Computed values

| Compound | Symmetry | Case | Theory | Atomic volume [Å³/atom] |
|---|---|---|---|---|
| rubidium silver gold carbide Rb2AgAuC4 | Pmmm | (1+1) SL | GGA-PBEsol | 26.5 |